[SCAN+rVV10] alpha-TeO2 (space group P41212), W substituting for Te, 1 in 8: net spin magnetisation per cell = 2 μB, maximum site-projected spin moment = 1.428 μB
[r²SCAN] GaAl5As6 (space group C222): unit cell dimension a = 5.679 angstrom, unit-cell parameter b = 17.01 angstrom, c lattice constant = 5.679 angstrom
[r2SCAN+rVV10] AcFBrI, point defect S(F) in a sheet, 1 in 9 (remark: doubtful): electron affinity χ = 5.78 eV
[LDA] Mo2AlC (space group #160), (11-20)-oriented surface, 7.5 Å film (remark: doubtful: it includes the strain energy of another functional's geometry): surface energy γ = 2.87 J m⁻²
[rev-vdW-DF2] LaPtAlSi2 (space group I4mm), (100) surface, 10.9 Å film (remark: doubtful: it includes the strain energy of another functional's geometry): surface energy γ = 1.20 J m⁻²
[rev-vdW-DF2] NbW4CN4 (space group #156): DOS within ~0.4 eV of EF = 0.389 states/eV per atom
[GGA-PBEsol] Ti2NbRu3 (space group #123), (101)-oriented surface, 8.7 Å film: surface energy γ = 2.98 J m⁻²
[r²SCAN] A-type Y2O3 (space group #164), point defect H(O) (6-fold site), 5.56% H: unit cell dimension a = 3.691 angstrom, c lattice constant = 5.779 angstrom, average bond length at the dopant site (6 nearest neighbors) = 2.680 angstrom, volumetric strain based on volume per atom = 0.775 %
[PET-OMat-S (machine-learned potential)] HfTi2Cr2N5 (space group #160), point defect Mo(Ti) (site 1 of 2), 1 in 8: energy of substitution = 2.92 eV
[r²SCAN] ordered YPt2In0.5Al0.5, (10-10)-oriented film, about 8 Å thick, with Ag for the outermost Pt: computed electronic band gap = 0.00 eV
[r2SCAN+D3(BJ)-ATM] SrCaO2 (space group P4/mmm), (110) surface, 17.4 Å film: ionization energy = 3.77 eV
[GGA-PBEsol] 6H-BaFeO3, point defect As(Fe) (site 2 of 2), 1 in 6: energy of substitution = -0.30 eV